Formula	Space group	System	Theory	Remark	Lowest principal elastic dipole moment at charge -1 and E_F = E_v (positive sign: defect expands the lattice) [eV]	Intermediate principal component of the defect elastic dipole in charge state -1, Fermi energy at the valence-band maximum, positive for a defect that expands the host [eV]	Largest eigenvalue of the defect force-dipole tensor at charge -1, with the Fermi level at the valence band edge (positive when the defect expands the lattice) [eV]
rhombohedral lanthanum aluminum oxide	R-3c	interstitial hydrogen atom, at the global minimum of its migration energy profile	DFT-HSE06	rough, as the host's stress is far from linear; a rival form or path lies close; not checked against measurements	-3.9	12.8	14.8